DFT results

## Cs2H6NaSc in Fm-3m, No. 225, neutral antisite sodium on the scandium sublattice, 40-atom supercell, referenced to the pure elements
MACE-MPA-0+D3(BJ) (machine-learned potential) results
E$_{form}$: 3.77 eV

## trigonal CsHgTlCl$_{6}$ in #149
rev-vdW-DF2 results
remark: doubtful: it includes the strain energy of another functional's geometry
formation energy per atom: -1.08 eV atom⁻¹

## orthorhombic In$_{6}$P$_{5}$As in #25
DD-RSH-CAM results
computed max. energy gap near E$_{F}$: 1.123 eV
computed energy gap between occupied and unoccupied states: 1.123 eV

## Ir2MnTe6, (010) film, about 8 Å thick (on the ordered crystal's own axes), with Ru for the outermost Ir
DFT (PBEsol) results
computed VBM–CBM gap: 0.00 eV

## monoclinic Ba$_{4}$SiCl$_{4}$ in #12, cesium on the barium site (CsBa) (next to 4 Cl and 2 Si), 1 in 12
DFT (PBEsol) results
remark: doubtful
ΔE$_{sub}$: 1.05 eV

## monoclinic ScVP$_{2}$O$_{8}$ in #12, neutral missing oxygen atom (Va$_{\mathrm{O}}$) (site 3 of 3), 36-atom cell
r2SCAN meta-GGA results
average outward relaxation of the first-neighbor shell around the defect: -0.189 Å
largest displacement magnitude among host-lattice atoms: 0.202 Å

## RaSnF6 in R-3, no. 148
DFT (PBEsol) results
formation energy per atom: -3.08 eV atom⁻¹

## beta-NaFeO2-type CdGeN$_{2}$(010) surface, 6.9 Å film
DFT (PBEsol) results
surface energy: 1.54 J/m²